Simulation summary

Q: What does r2SCAN give for niobium selenide (Nb5Se8) (P63/mmc, hexagonal)?
A: The mean net atomic charge of Nb from Bader analysis is 1.40 e and the mean net atomic charge of Se from Bader analysis is -0.87 e.

Q: What does r2SCAN give for ordered Sc3In0.5Ga0.5 (P4/mmm, tetragonal)?
A: The mean net atomic charge of Sc from Bader analysis is 0.80 e, the mean net atomic charge of In from Bader analysis is -2.41 e and the mean net atomic charge of Ga from Bader analysis is -2.39 e.

Q: What does r2SCAN give for Ti4C2P (Cmcm)?
A: The heat of formation is -1.09 eV atom⁻¹.

Task: estimate the r2SCAN result for ZrNb4Ir5 (P4/mmm).
Answer: Zr 4d orbital occupancy per atom 3.1, occupied Zr 4d band centre relative to E_F -2.68 eV, Nb 4d orbital occupancy per atom 4.2, occupied Nb 4d band centre relative to E_F -2.78 eV, Ir 5d orbital occupancy per atom 7.9 and occupied Ir 5d band centre relative to E_F -3.22 eV

Task: estimate the r2SCAN result for La2PtCu3 (Fmmm).
Answer: absorption cross section per particle volume (C_abs/V) for a small sphere immersed in water, 400 to 700 nm 20 μm²/μm³ and absorption cross section per particle volume (C_abs/V) for a small sphere immersed in water, 700 to 1350 nm 5.4 μm²/μm³

Q: What does r2SCAN give for MgZrPd2Ga2 (P-3m1)?
A: The wavelength of the reflectance dip is 550 nm and the reflectance R(λ_dip) is 44 %.

Task: estimate the r2SCAN result for strontium chromium nitride (Sr8Cr3N8) (C2/m, monoclinic).
Answer: magnetic moment 0.00 μB/atom

Task: estimate the r²SCAN+rVV10 result for US4Cl (P-1, triclinic).
Answer: mean energy of the filled chlorine 3p states measured from the valence band edge -2.76 eV

Q: What does r2SCAN give for Ba3Al2 intermetallic (Cmmm, orthorhombic)?
A: The nearest-neighbour spacing d(Al–Al) is 2.66 Å and the nearest-neighbour bond length d(Ba–Al) is 3.58 Å.

Q: What does r2SCAN give for MgNb2Ru3 intermetallic (P4/mmm, tetragonal)?
A: The bare Drude plasma energy is 2.95 eV, the minimum principal-axis bare plasma energy ħω_p,min is 2.17 eV, the lowest plasmon excitation energy is 12.32 eV, the solar absorptance of an opaque sample is 42 %, the VLT (10 nm film) is 12 % and the hyperbolic window width is 0.00 eV.

Q: What does r2SCAN give for Ca6RhAu2 (P-62m)?
A: The ε_1 at 633 nm is -7.9 and the imaginary part of the dielectric function at 633 nm is 12.

Q: What does r2SCAN give for the 121Sb Mössbauer spectrum of Ca2MnSbO6 (P-1, triclinic)?
A: The site-averaged isomer shift δ_IS (rel. to InSb) is 7.93 mm/s.

Task: estimate the r2SCAN result for Y2CoPdAl4 intermetallic (Amm2, orthorhombic).
Answer: cell volume per atom 18.5 Å³/atom

Task: estimate the r2SCAN result for TlV2TeO8 (C2/m).
Answer: nearest-neighbour bond length d(V–O) 1.61 Å, nearest-neighbour bond length d(Te–O) 1.98 Å and nearest-neighbour bond length d(Tl–O) 2.92 Å

Q: What does r2SCAN give for AgOF (P-1, triclinic)?
A: The elastic constant C45 is 0.5 GPa, the elastic constant C46 is -2.2 GPa and the elastic constant C56 is -0.1 GPa.

Task: estimate the r2SCAN result for SrNiIrZn intermetallic (R3m, rhombohedral).
Answer: bare plasma frequency ω_pl 3.66 eV, r.m.s. Fermi speed 4.44 ×10⁵ m/s, ρ_0λ product 17.3 ×10⁻¹⁶ Ω m², lowest plasma frequency ω_p 2.24 eV, largest principal value of ω_p 4.19 eV and figure of merit ρλ along the optimal transport axis 12.8 ×10⁻¹⁶ Ω m²

Task: estimate the r2SCAN result for Rh2CuSn2 intermetallic (Pmma, orthorhombic).
Answer: mean net atomic charge of Rh from Bader analysis -0.64 e, mean net atomic charge of Cu from Bader analysis 0.02 e and mean net atomic charge of Sn from Bader analysis 0.63 e

Task: estimate the HSE06 result for Rb6TeO6 (R-3, rhombohedral).
Answer: theoretical minimum vertical gap between the valence and conduction bands 2.83 eV, theoretical band gap with SOC 2.81 eV and theoretical direct band gap with SOC 2.83 eV

Task: estimate the HSE06 result for Co2HAsO6 (P1).
Answer: theoretical minimum vertical gap between the valence and conduction bands 2.58 eV

Task: estimate the r2SCAN result for MnRuIrSn (F-43m).
Answer: bare plasma frequency ω_pl 4.10 eV, r.m.s. Fermi speed 4.50 ×10⁵ m/s and ρ_0λ product 14.2 ×10⁻¹⁶ Ω m²

Task: estimate the r2SCAN result for strontium platinum aluminum silicide (SrPt2AlSi) (P4/nmm, tetragonal).
Answer: elastic constant C11 158 GPa, elastic constant C12 79.6 GPa, elastic constant C13 105 GPa, elastic constant C33 156 GPa, elastic constant C44 57.1 GPa and elastic constant C66 17.4 GPa

Task: estimate the r²SCAN+U result for CeSiBO5 (P31).
Answer: B 2p orbital occupancy per atom 1.0, mean energy of the filled boron 2p states measured from the valence band edge -8.18 eV, O 2p orbital occupancy per atom 5.0 and mean energy of the filled oxygen 2p states measured from the valence band edge -5.10 eV

Task: estimate the r2SCAN result for zirconium nickel boride (ZrNiB4) (Cmmm, orthorhombic).
Answer: nearest-neighbour spacing d(B–B) 1.70 Å, nearest-neighbour bond length d(Ni–B) 2.18 Å and nearest-neighbour bond length d(Zr–B) 2.51 Å

Task: estimate the r2SCAN result for copper palladium oxide (CuPd2O5) (C2/c, monoclinic).
Answer: shear modulus 71.1 GPa, Young's modulus 189 GPa, Poisson's ratio ν 0.33, volumetric mass density 6.93 g/cc, bulk modulus 183 GPa and A_U 1.0

Q: What does r2SCAN give for CePd2Al3 intermetallic (P6/mmm, hexagonal)?
A: The reflectivity (450 nm) is 38 %, the reflectivity (550 nm) is 43 %, the reflectivity (633 nm) is 58 % and the reflectivity (650 nm) is 59 %.

Q: What does r2SCAN give for ZrCo6Zn5 intermetallic (Cmmm, orthorhombic)?
A: The Zr 4d orbital occupancy per atom is 3.6, the occupied Zr 4d band centre relative to E_F is -2.44 eV, the Co 3d orbital occupancy per atom is 8.0, the occupied Co 3d band centre relative to E_F is -1.89 eV, the Zn 3d orbital occupancy per atom is 9.9 and the occupied Zn 3d band centre relative to E_F is -7.18 eV.

Task: estimate the r2SCAN result for AgC3O5N5 (P21/c, monoclinic).
Answer: nearest-neighbour bond length d(O–N) 1.24 Å, nearest-neighbour spacing d(N–N) 1.26 Å, nearest-neighbour bond length d(C–N) 1.31 Å and nearest-neighbour bond length d(Ag–N) 2.31 Å

Q: What does r2SCAN give for GeIrSe (P21, monoclinic)?
A: The heat of formation is -0.46 eV atom⁻¹.

Q: What does r2SCAN give for BaMgIn (P4/nmm)?
A: The ε″ (interband, 0.5 eV) is 17, the ε″ (interband, 0.75 eV) is 22, the ε″ (interband, 1 eV) is 13, the ε″ (interband, 1.25 eV) is 19, the ε″ (interband, 1.5 eV) is 24 and the ε″ (interband, 2 eV) is 17.

Q: What does r²SCAN+rVV10 give for Ba6TeSe3S2 (C2/m, monoclinic)?
A: The shear modulus is 23.3 GPa, the Young's modulus is 58.7 GPa, the Poisson's ratio ν is 0.26, the volumetric mass density is 4.80 g/cc, the bulk modulus is 40.3 GPa and the A_U is 1.1.

Q: What does r²SCAN+rVV10 give for In5Ga2Bi4 intermetallic (P-1, triclinic)?
A: The elastic constant C11 is 52.6 GPa, the elastic constant C12 is 23.3 GPa, the elastic constant C13 is 33.5 GPa, the elastic constant C22 is 40.1 GPa, the elastic constant C23 is 27.1 GPa and the elastic constant C33 is 68.5 GPa.

Task: estimate the r2SCAN result for K2Zn(H2P2O7)2·2H2O (P-1, triclinic).
Answer: mean Bader basin volume V_Bader of K 20.7 Å3, mean Bader basin volume V_Bader of Zn 8.7 Å3, mean Bader basin volume V_Bader of H 1.5 Å3, mean Bader basin volume V_Bader of P 2.9 Å3 and mean Bader basin volume V_Bader of O 17.1 Å3